Calculated properties

SCAN gives inverse Heusler Mn2CoGe (space group F-43m) (+0.5% uniaxial strain along [001]) (remark: doubtful) a density of states within about 0.2 eV of the Fermi level of 0.439 states/eV per atom, a mean Fermi velocity of 2.830 10⁵ m/s, a spin polarisation near the Fermi level of 97.78 % and a largest spin moment on one atom of 3.206 μB.
AM05 predicts that triclinic Zr₃HfS₈ (space group #1) has a theoretical band gap of 0.48 eV.